RhIr2VY2 [C2/m] | LDA (remark: doubtful: it includes the strain energy of another functional's geometry) | mixing enthalpy with respect to R-3m Y2VIr3 and R-3m Y2VRh3 -5.340 meV atom⁻¹
PtRhCa6 [Amm2], neutral vacancy on the Ca sublattice (V_Ca) (site 2 of 4), 24-atom cell, from the pure elements | HSE06 (remark: doubtful: it includes the strain energy of another functional's geometry) | ΔEf 1.70 eV